Formula; Symmetry; Case; Method; Remark; Result
α-cristobalite SiO2(101) with 4.9 single silanols per nm²; -; "reaction O-AlMeCl* + H → O-AlMe* + HCl (ligand's removal by a hydrogen atom; following O-H* + AlMe2Cl → O-AlMeCl* + CH4; the grafted Al is bonded to one O and one OH of the surface), 1.63 nm² cell"; r2SCAN+rVV10; -; "theoretical pre-reaction bandgap of the thin slab with surface states included 5.51 eV; theoretical transition-state bandgap of the thin slab with surface states included 1.92 eV; theoretical E_gap (thin slab, incl. surface states, after reaction, any gas product removed) 2.15 eV"
O interstitial near the amorphous La2O3/amorphous SiO2 interface; -; 3.2 Å deep in the a-La2O3 layer measured from interface 1, with bonds to 4 La and 1 O when charged +2, and to 4 La when charged -2; TASK; "one site in one model; shallow levels aren't counted; includes a wider rearrangement of the stack; the defect moves or rebonds away from this site; its depth differs with its charge"; "energetically favored charge state with the Fermi level at the top of the valence band of amorphous La2O3 2 e; q at EF = E_CBM of amorphous La2O3 -2 e"
the reaction HCHO* → CH2* + O* on Ir(111) precovered with 7.8 Cl per nm²; -; 1.03 nm² cell; optB88-vdW//rev-vdW-DF2; "the same calculation in rev-vdW-DF2 missed its lab check on clean surfaces' barriers; the barrier may be too high, as the path starts above the reactants' lowest state; the search may have missed a lower arrangement of the layer; a lower path, on which other bonds change too, may exist"; "transition-state energy relative to the gas-phase reactant 1.82 eV; ΔΔE_TS (covered − clean, each vs. gas phase) 1.90 eV"
BN (boron nitride); P63mc; wurtzite, uniaxial tension along [0001], all other stress components relaxed; RPBE; not checked against measurements; engineering strain corresponding to the ideal tensile strength 8.8 %
amorphous In-Ga-O with In:Ga = 1:1; -; "O atom (bonded to 3 In and 1 Ga; 3.23 Å from the defect) at an O vacancy holding one H (charge +1; as H on metal; the missing O was bonded to 2 In and 2 Ga; nearest metals Ga at 1.6 Å, In at 2.2 Å, In at 2.3 Å, Ga at 2.6 Å and Ga at 3.6 Å)"; LAK on r2SCAN geometries; "such values missed their lab check; a learned potential made the glass"; ¹⁷O quadrupole coupling constant (C_Q) -2.46 MHz
the aqueous cleavage of the Si-C bond of SiF3-CH2Cl (a cluster model of a low-k film, as made or after a plasma) by F⁻; -; 3 further explicit waters, etchant at 1 mol/L, associative path; LC-ωPBE-D3(BJ)/SMD//B3LYP-D4; "this method missed its lab check; no saddle was found, so a constrained structure stands in for it"; ΔG‡(TS1) vs. separated reactants (Si–F formation, 25 °C) 31.9 kJ mol⁻¹
clean InAs(111)B-2×2; -; reaction Ga(C2H5)3(g) → Ga(C2H5)2* + C2H5* (dissociative adsorption) at two atoms of one trimer (bare As and bare As), 1.92 nm² cell; HSE06-D3(BJ)//r2SCAN+rVV10; not checked against measurements; "precursor-state adsorption energy before reaction (negative = bound) -1.13 eV; reaction energy relative to the separated reactants, product at the best site found -1.70 eV"
fluorinated ZnO(10-10) surface of wurtzite, 11.9 F per nm²; -; "F atom (in F5Mo; bonded to Mo; one of 3 alike) of reacted MoF6 (split into F5MoO (with O from the slab, on Zn) and F (on Zn)), adsorbed at an areal density of 0.75/nm²"; r2SCAN ΔSCF on r2SCAN+rVV10 geometries; "not checked against measurements; the surface is metastable, as it has a lower form; other products may be lower; less sure, as electrons probably drifted into a level that the hole pulls down"; "F 1s binding energy shift relative to F bonded to Mo in gas-phase MoF6 -1.22 eV; final-state effect on the F 1s core-electron binding energy shift from F bonded to Mo in gaseous MoF6 -1.21 eV"
gaseous GeCl3(OSiMe3); -; name: trichloro(trimethylsiloxy)germane; binary-encounter-Bethe (BEB) theory on G0W0 levels//ωB97X-D3(BJ); this method missed its lab check; maximum total electron-impact ionization cross section 26.8 Å²
TiSi2 (titanium disilicide); Cmcm; vacancy-assisted Pt migration, on the Si site, paired with a V_Si, axes a < c < b, rich limits from the pure elements or spontaneous vacancy formation, competing phases ignored; PBEsol on r2SCAN geometries; "the same calculation in r2SCAN missed its lab check; diffusion in real samples may be far faster"; "diffusion activation energy at the equilibrium vacancy concentration under Ti-rich conditions 1.65 eV; diffusion activation energy at the equilibrium vacancy concentration under Si-rich conditions 2.66 eV"
amorphous mixed oxide of indium, gallium and zinc in the atomic proportions 2:1:1; -; "O atom (bonded to 2 In and 1 Ga; 3.97 Å from the defect) at an O vacancy holding two H (charge 0; as two H on metals; the missing O was bonded to 3 In; nearest metals In at 1.9 Å, In at 2.1 Å, In at 2.3 Å, In at 3.1 Å and Ga at 3.4 Å)"; r2SCAN; "such values missed their lab check; a learned potential made the glass; the sign means little, as η is near 1"; "¹⁷O quadrupole coupling constant (C_Q) 3.79 MHz; asymmetry parameter η of the electric field gradient tensor 0.90"
second intermediate in In–P bond cleavage of In(OH)2(H2O)-PH2 (InP cluster model) by HBr in water; -; "3 further explicit waters, etchant at 1 mol/L, its parts already together, a path on which the metal first binds the new group; at this point: with the bond whole and a new group other than water on the metal"; ωB97M-V/SMD//B3LYP-D4; -; "Wiberg bond index (WBI) for the In-P bond to the departing group 0.45; charge of the central In in Knizia's intrinsic atomic orbital scheme 1.31 e; leaving-phosphorus IAO charge 0.20 e; In-Br Wiberg bond order (new bond) 0.73"